Calculated properties

substrate-free Hf₀.₅Zr₀.₅O₂ film with a thickness of 6 cation layers, cut parallel to the (001) plane of the polar Pca21 crystal, bare slab with optimized in-plane lattice, c as the polar axis, Hf planes alternating with Zr planes, areas and positive/negative faces defined as cut
functional: r2SCAN+rVV10
remark: not checked against measurements; the film left that phase as it relaxed, and what it became depends on the search; the k-mesh can miss a band edge
IP of the P+ surface: 8.33 eV
ionization potential (IP) of the negative polar face: 8.32 eV
EA (positive polar face): 3.51 eV
Eea (negatively polarised face): 3.51 eV
theoretical energy band gap (counting any surface states): 4.8 eV

a free-standing (010) film of 6 cation layers cut from polar orthorhombic (Pca21) HfO2, polar axis c, at +3% biaxial strain, bare
functional: HSE06 on r2SCAN+rVV10 geometries
remark: this method missed its lab check; it may have no barrier to the lower form; only metastable; the k-mesh can miss a band edge
depth of the bulk valence band maximum below the average of the two surface vacuum levels: 8.77 eV

substrate-free ZrO₂ film with a thickness of 8 cation layers, cut parallel to the (101) plane of the polar Pca21 crystal, polar axis [001], adsorbed species: OH⁻ (positive face) and H⁺ (negative face), 1 each per 37 Å²
functional: HSE06 on r2SCAN+rVV10 geometries
remark: this method missed its lab check; sensitive to the arrangement of H; the k-mesh can miss a band edge
IE from the bulk valence band edge (P⁺ face): 6.94 eV
E_vac − E_VBM(bulk) at the negative polar surface: 6.82 eV